crystal & space group & functional & formation energy from the elements [eV atom⁻¹] \\
\hline
tetragonal Bi₂Li & P4/mmm, No. 123 & r²SCAN+rVV10 & -0.2 \\
Pm3SnSe2 & Immm & r²SCAN+rVV10 & -1.8 \\